TiSn9O20 [C2/m, No. 12], neutral vacancy on the Ti sublattice, Ti-rich conditions / r2SCAN / defect formation energy 16.37 eV
CePuBr6 [C2/m, No. 12] / r2SCAN+rVV10 / monolayer electron affinity 5.06 eV / single-layer total magnetization 6 μB per formula unit / monolayer thickness between outermost atomic centers 3.89 angstrom / single-layer strain on separation from the parent crystal 0.0 % / bulk layer spacing d 5.83 angstrom / shortest interatomic distance between layers 3.89 angstrom
DyScSb (101) [P4/nmm, No. 129], top layer Dy, then Dy / r2SCAN+rVV10 / work function φ 3.29 eV
BaCdSbF [P4/nmm], (100) surface, ending in BaCdSbF over BaCdSbF / r2SCAN+rVV10 / calculated surface gap 0.56 eV